Calculated properties

[ωB97M-V//r2SCAN+rVV10] alpha-AlF3 (01-12), 5-fold coordinated site, reaction Al* + F* + SiI4(g) → AlI* + SiFI3(g) at a top Al atom (originally bonded to 5 F), 1.92 nm² slab cell (remark: not checked against measurements; a state may be metastable): energy of reaction for ligand uptake = 0.40 eV
[r2SCAN+rVV10] fluorinated wurtzite ZnO(10-10) with 11.9 F/nm², reaction Zn(NMe3)* + NMe3(g) → Zn(NMe3)2* at a top Zn atom (originally bonded to 4 F and 1 O), 1.34 nm² slab cell (remark: not checked against measurements; a state may be metastable; the surface is metastable, as it has a lower form): energy of reaction for ligand uptake = -1.39 eV
[r2SCAN+rVV10] a-Al2O3 with 7.2 F/nm², reaction Al* + F* + CH4(g) → Al(CH3)* + HF(g) at a top Al atom (originally bonded to 2 O and 2 F), 1.11 nm² slab cell (remark: not checked against measurements; one patch of a glass that a learned potential made; the surface is metastable, as it has a lower form): energy of reaction for ligand uptake = 1.91 eV
[rev-vdW-DF2//r2SCAN+rVV10] HfO2(-111) (monoclinic, fluorinated surface, 18.3 F/nm²), reaction Hf* + F* + Hdmae(g) → Hf(dmae)* + HF(g) (dmae = 2-dimethylaminoethoxide) at a top Hf atom (originally bonded to already come out onto the surface, 6.3 Å from its site, and has 6 F), on a reconstructed surface, cell area 1.31 nm² (remark: not checked against measurements; the surface has many rebuilt forms, and lower ones may exist; the surface is metastable, as it has a lower form): energy of reaction for ligand uptake = -0.48 eV
[r2SCAN+rVV10] beta-ZrF4 (100), reaction Zr(Me2amd)* + F* + H(Me2amd)(g) → Zr(Me2amd)2* + HF(g) (Me2amd = N,N'-dimethylacetamidinate) at a top Zr atom (originally bonded to 6 F), 1.54 nm² slab cell (remark: not checked against measurements; a state may be metastable): energy of reaction for ligand uptake = 0.27 eV
[RPBE//r2SCAN+rVV10] amorphous HfF4, reaction Hf(OCH3)* + F* + Si(CH3)3(OCH3)(g) → Hf(OCH3)2* + SiF(CH3)3(g) at a top Hf atom (originally bonded to 6 F), 1.39 nm² cell (remark: not checked against measurements; one site of one small amorphous model): energy of reaction for ligand uptake = -0.20 eV
[HSE06-D3(BJ)//r2SCAN+rVV10] LaF3(0001) surface, reaction La(acac)2* + F* + Hacac(g) → La(acac)3* + HF(g) at a top La atom (originally bonded to 9 F), 1.33 nm² slab cell (remark: not checked against measurements; a state may be metastable): energy of reaction for ligand uptake = 0.50 eV
[r2SCAN+rVV10] ZrO2(-111) (monoclinic, fluorinated surface, 18.0 F/nm²), reaction Zr(NMe2)3* + F* + HNMe2(g) → Zr(NMe2)4* + HF(g) at a top Zr atom (originally bonded to already come out onto the surface, 6.4 Å from its site, and has 6 F), on a reconstructed surface, cell area 1.33 nm² (remark: not checked against measurements; a state may be metastable; includes a rearrangement of the surface; the surface has many rebuilt forms, and lower ones may exist; the surface is metastable, as it has a lower form): energy of reaction for ligand uptake = 0.66 eV